Simulation summary

With rev-vdW-DF2, we obtain for HI* + Br* → HBr* + I* on Mo(110) (remark: this method missed its lab check) a ΔE‡ from the separately adsorbed reactants of 0.19 eV.
With RPBE//rev-vdW-DF2, we obtain for *CH$_{2}$CHC(O)CHC + *O → *CHCHC(O)CHC + *OH on Ru(0001) a ΔE‡ from the separately adsorbed reactants of 1.74 eV.
With r2SCAN+rVV10//rev-vdW-DF2, we obtain for *CH$_{2}$CHCH + *O → *CHCHCH + *OH on Rh(211) (remark: the same calculation in rev-vdW-DF2 missed its lab check; the slab's lower magnetic state isn't used) a ΔE‡ from the separately adsorbed reactants of 1.14 eV.